{"compound": "amorphous InGaZnO4", "system": "hydroxyl's O at interstitial H (charge +1)", "method": "r2SCAN with half a core hole", "remark": "such values missed their lab check; a learned potential made the glass; some sites aren't minima in HSE06; some sites include a lasting rearrangement of the glass", "change in centroid energy of an atom's O K-edge absorption on introducing the defect, averaged over the 12 sites with a first coordination shell of 1 In and 2 Zn [eV]": 1.38}